Calculations on conversion of surface-bound cyclo[C(CHCH)CHCHCHCHCH] to cyclo[C(CHC)CHCHCHCHCH] by O adatoms, with OH* as co-product, on Ru(101̄5) with rev-vdW-DF2 yield a carbon-hydrogen distance in the activated complex (bond being broken) of 1.25 Å, a length of the forming H-O bond in the transition state of 1.35 Å, a magnitude of the imaginary frequency at the transition state in the rigid-slab approximation of 1032 cm^-1, a net Bader charge of the adsorbate at the transition state of -1.46 e and a zero-point energy contribution to the forward activation barrier of -0.11 eV.
With rev-vdW-DF2, we obtain for the reaction Mo(Cp)* + O* → Mo(cyclo[CCHCHCHCH])* + OH* on Mo(321) a carbon-hydrogen distance in the activated complex (bond being broken) of 1.50 Å, a length of the forming H-O bond in the transition state of 1.26 Å, a magnitude of the imaginary frequency at the transition state in the rigid-slab approximation of 1478 cm^-1, a net Bader charge of the adsorbate at the transition state of -1.95 e and a zero-point energy contribution to the forward activation barrier of -0.11 eV.
With rev-vdW-DF2, we obtain for CH₃OH* → CH₂OH* + H* on Rh(111) already carrying 6.0 × 10¹⁴ Cl adatoms/cm² (A = 1.01 nm²) a carbon-hydrogen distance in the activated complex (bond being broken) of 1.53 Å, a magnitude of the imaginary frequency at the transition state in the rigid-slab approximation of 900 cm^-1, a net Bader charge of the adsorbate at the transition state of 0.08 e and a zero-point energy contribution to the forward activation barrier of -0.18 eV.